DFT results

Compound, Symmetry, Case, Method, Remark, Result, measured
InGa2Al3N6, "P31m, trigonal", -, DFT (LDA), -, volume 11.3 Å³/atom, -
LiC, "Immm, orthorhombic", "B substitutional on C, -1.5% (100) epitaxial strain, dopant fraction 1/16", mBJ, doubtful, net spin moment of the cell 1 μB, -
Ruddlesden-Popper barium orthoplumbate, "I4/mmm, tetragonal", "(0 0 1) facet, film thickness 20.1 Å", HSE06@PBE, -, ionization energy 4.91 eV, -
K2Pt4Se3S3, Cm, -, hybrid DFT (HSE06), -, calculated band gap 1.83 eV, -
LiInO2, I41/amd, "(110) surface, 9.2 Å film", DFT (r2SCAN), -, surface energy 1.63 J/m2, -
SnGe2N4, "P2_1/m, monoclinic", -, MS2, doubtful, hole mass (harmonic mean over directions) 4.629 m_e, -
C54 TiSi2, Fddd, "(001) surface, 4.3 Å film", DFT-PBEsol, -, work function 4.06 eV, TiSi2 (Fddd): work function = 4 eV (approximate mid-value of reported values)
ordered CdS0.75Te0.25, "R-3m, rhombohedral", "(11-20) facet, film thickness 3.9 Å", DFT (r2SCAN), -, surface energy 0.40 J/m2, -